Calculated properties

transition-state theory on r²SCAN+rVV10 gives the reaction [C6H6N]* + HfCl4 → Cl* + [C6H6N]HfCl3 at a full inhibitor layer of aniline (bound by aniline + OH* → C6H6N* + H2O; 3.3 per nm²) on hydroxyl-covered hexagonal La2O3(0001) (OH coverage 10.0 nm⁻²) (1.20 nm² cell, gas at 10 Pa) (remark: not checked against measurements; from a constrained structure, not a true saddle; the constraint may raise the top; the products lie above the transition state; the slab has a lower form; the surface has many forms, and lower ones may exist; with estimated vibrations) an Arrhenius activation energy at 250 °C, relative to the adsorbed state of 0.31 eV, a log10 of the pre-exponential factor for the reaction from the adsorbed state in s⁻¹ at 250 °C of 13.1, a log10 of the surface reaction rate constant relative to the adsorbed state, k in s⁻¹, T = 250 °C of 10.2 and a log10 of the fraction of impinging molecules that react at 250 °C of -2.2.
transition-state theory on rev-vdW-DF2//r²SCAN+rVV10 gives the reaction Hf(NMe2)4 → Hf(NMe2)3* + NMe2* (Hf(NMe2)4 = tetrakis(dimethylamido)hafnium) at a full inhibitor layer of octylphosphonic acid (bound by OctPO3H2 → PC8H18O3* + ½ H2; 5.4 per nm²), less one molecule per cell, on bare Cu(111) (1.48 nm² cell, gas at 10 Pa) (remark: not checked against measurements; a surface atom is drawn up, over an unknown barrier; from a constrained structure, not a true saddle; its electronic state is in doubt; the inhibitors move aside, over an unknown barrier; the reference layer relaxed to a lower form; with estimated vibrations) a log10 of the surface reaction rate constant relative to the adsorbed state, k in s⁻¹, T = 250 °C of -37.7.
transition-state theory on r²SCAN+rVV10 gives (cyclopentadienyl)tris(dimethylamido)hafnium adsorbed on TiN(111):NH (one NH in each N site of the next layer to grow) (0.93 nm² cell) (remark: not checked against measurements) a molecular desorption activation energy from the local Arrhenius slope at 250 °C of 0.83 eV, a log10 of the prefactor of molecular desorption in s⁻¹ at 250 °C of 19.3, a log10 of the rate constant for non-dissociative desorption in s⁻¹ at 150 °C of 9.3, a log10 of the rate constant for non-dissociative desorption in s⁻¹ at 250 °C of 11.2 and a log10 of the rate constant for non-dissociative desorption in s⁻¹ at 350 °C of 12.5.
rev-vdW-DF2//r²SCAN+rVV10 gives tris(tert-butoxy)(hydroxy)silane adsorbed on a full inhibitor layer of (dimethylamino)trimethylsilane (bound by SiMe3(NMe2) → SiC5H14N* + ½ H2; 2.0 per nm²) on Mo (110), bare (1.54 nm² cell) (remark: not checked against measurements) a molecular adsorption energy (negative if bound) of -0.65 eV.